Simulation summary

Co substituting for Sc at the Σ11 (113)[1-10] symmetric tilt grain boundary in L12 Al3Sc, one solute atom per 1.11 nm²
functional: RPBE
remark: not checked against measurements
segregation energy from a substitutional site in bulk Al3Sc (negative if bound) (most stable site): -0.87 eV

Al-site Co at the commensurate Al₃Sc(111)/TaN(0001) heterointerface, with TaN in the WC structure type and Ta-terminated, one solute atom per 0.87 nm², matched at 1:4 surface cells, rotated by 0°, TaN strained by -1.6% and -1.6%
functional: GGA-PBEsol
remark: not checked against measurements; an idealized interface, with no sites tried inside the TaN
segregation energy from a substitutional site in bulk Al3Sc (negative if bound) (most stable site): 0.47 eV